Calculations on a two-dimensional crystal of hexagonal tungsten(IV) telluride (WTe2) [#187] (1-layer) with r²SCAN+rVV10 yield an energy of cleavage of 0.33 J/m².
Calculations on a two-dimensional crystal of monoclinic Cu2Sb2S5 [#12] (1-layer) with r²SCAN+D3(BJ)-ATM+SOC yield an energy of cleavage of 0.29 J/m².
With r²SCAN+D3(BJ), we obtain for a two-dimensional crystal of monoclinic Nb2IrS6 [#12] (1-layer) an energy of cleavage of 0.41 J/m².
Calculations on a sheet of In2Ga2Se3Te [Pm] (3 layers) with rVV10 yield an energy of cleavage of 0.28 J/m².
Calculations on a two-dimensional crystal of monoclinic TiSnSe4 [#13] (1-layer) with DFT-LDA yield an energy of cleavage of 0.24 J/m².
With PET-MAD-S 1.6+D3(BJ) (machine-learned potential), we obtain for a two-dimensional crystal of monoclinic BiSbS3 [#12] (1-layer) an energy of cleavage of 0.28 J/m².
Calculations on a two-dimensional crystal of monoclinic Bi2Sb4S3Te6 [#8] (2L) with PET-OMat-S+D3(BJ) (machine-learned potential) yield an energy of cleavage of 0.38 J/m².
Calculations on a two-dimensional crystal of orthorhombic InGaS2Se [#36] (1-layer) with HSE06+D3 yield an energy of cleavage of 0.22 J/m².
Calculations on a two-dimensional crystal of rhombohedral MnPdTe2 [#160] (1-layer) with rVV10 yield an energy of cleavage of 0.52 J/m².
With PET-OMAD-S+D3(BJ) (machine-learned potential), we obtain for a two-dimensional crystal of monoclinic TiSn4S5Se5 [#8] (2L) an energy of cleavage of 0.61 J/m².
Calculations on a two-dimensional crystal of orthorhombic HRhS2 [#31] (1-layer) with rVV10 yield an energy of cleavage of 0.42 J/m².
With SevenNet-0+D3(BJ) (machine-learned potential), we obtain for a two-dimensional crystal of monoclinic Pt2S3Se [#12] (2L) an energy of cleavage of 0.63 J/m².
With r²SCAN+D3(BJ), we obtain for a two-dimensional crystal of rhombohedral BiSbSeTe2 [#166] (1-layer) an energy of cleavage of 0.32 J/m².
Calculations on a two-dimensional crystal of monoclinic Sn2Se3Te [#6] (1-layer) with rVV10 yield an energy of cleavage of 0.41 J/m².
With r²SCAN+D3(BJ)-ATM, we obtain for a two-dimensional crystal of monoclinic PdSnSe3 [#11] (1-layer) an energy of cleavage of 0.30 J/m².
Calculations on a two-dimensional crystal of trigonal RhPCl2 [#156] (1-layer) with rVV10 yield an energy of cleavage of 0.35 J/m².